PET-OMat-S (machine-learned potential) run on W3Au5 [#229] finished: average volume per atom = 17.2 Å³ per atom
LDA run on TaNi2, thin (110)-oriented layer, ~11 Å thick, outermost Ni replaced by Fe finished: electronic density of states near the Fermi level (within about 0.2 eV) = 0.939 states/eV per atom, electron spin polarization in an energy window around EF = -34.39 %, largest on-site spin moment = 1.808 Bohr magnetons
rVV10 run on ordered W0.25Mo0.75Se0.5Te1.5 [#44] finished: calculated largest gap near EF = 0.718 eV, calculated electronic gap between occupied and empty levels = 0.718 eV
r2SCAN run on InSb (indium(III) antimonide), (110)-oriented surface, 9.4-Å-thick slab (remark: doubtful: it includes the strain energy of another functional's geometry) finished: surface energy per unit area = 0.44 J/m2
PBE+D3(BJ) run on V2CO2 [#119], two-dimensional structure, 2-layer slab finished: WF = 5.32 eV
PBE run on Ni2In3 [#164], (0001)-oriented surface, 21.5-Å-thick slab finished: calculated band gap = 0.00 eV
MACE-MPA-0 (machine-learned potential) run on TiTaO4 [#119] finished: lowest optical-branch frequency at the BZ center (negative for an imaginary mode) = 63.91 cm-1
LDA run on ordered MoSe1.5Te0.5 [#156], neutral Te_i, 24-atom host supercell, chemical potentials taken from the elemental phases (remark: doubtful: it includes the strain energy of another functional's geometry) finished: defect formation enthalpy ΔHf = 3.59 eV
PBEsol+D3(BJ) run on Li2Ga [#63], (010)-oriented surface, 4.7-Å-thick slab finished: calculated band gap = 0.00 eV
PBE run on tetragonal TlInSe2 [I4/mcm], (101) surface, 10.4 Å film finished: EA = 3.53 eV
PBE run on AuCuSn2 [#164] finished: elastic stiffness constant C13 = 52.03 GPa, elastic stiffness constant C33 = 137.7 GPa, elastic stiffness constant C44 = 37.18 GPa
HSE06 run on AlN (aluminum nitride) [#225], (001)-oriented surface, 8.1-Å-thick slab finished: EA = 1.30 eV [experimental value: AlN (P63mc): electron affinity = 1.9 eV]
PBEsol run on ordered Mg0.5Zn0.5Te [#156], (11-20)-oriented surface, 11.0-Å-thick slab finished: EA = 3.46 eV
PBEsol run on TaNb [Cmmm] finished: electronic density of states near the Fermi level (within about 0.2 eV) = 1.382 states/eV per atom, mean carrier speed at the Fermi energy = 5.438 10⁵ m/s
optB88-vdW run on Hf3C2N, thin (001)-oriented layer, ~14 Å thick, outermost C replaced by P finished: electronic density of states near the Fermi level (within about 0.2 eV) = 0.497 states/eV per atom
PW91 run on Heusler Co2MnSi [Fm-3m], Hg substituting for Si, 1 in 8 (remark: doubtful: the average over energy may be far from the value at the Fermi level itself, and can even change the other way) finished: electron spin polarization in an energy window around EF = 53.46 %